DFT results

| Formula | Symmetry | Case | Theory | Result |
|---|---|---|---|---|
| Al₅PtNi₂ | I4/mmm | - | r²SCAN | volume 13.3 A^3/atom |
| TaRu | P4/mmm | +0.75% uniaxial strain along [001] | HSE06 | computed energy band gap 0.00 eV |
| SrCaSe₄ | P4/nbm | - | BLYP+D3 | average electron effective mass 0.40 m_0 |
| Au₂In₂Sb | P3̄m1 | (0001) biaxial strain, ε = -1% | PBEsol | average in-plane stress (tensile positive) -0.278 GPa |
| Ag₅Pd₅Sn₂ | Pmm2 | ordered Pmm2 structure with 17% unlike-atom pairs | MACE-MPA-0 (machine-learned potential) | E − E(Pmmm order, 67% unlike pairs) 9.863 meV/atom |
| HfCrN | P4/nmm | uniaxial strain ∥ [001]: +1% | PBEsol | volume 11.7 A^3/atom |
| BaSb3 | P21/c | at 6 GPa | PET-OMat-S (machine-learned potential) | volume 29.9 A^3/atom |
| SrLa2SnO6 | R-3 | on the lattice of CaLa2SnO6 | SCAN | reciprocal of the direction-averaged inverse hole effective mass 1.096 m_0 |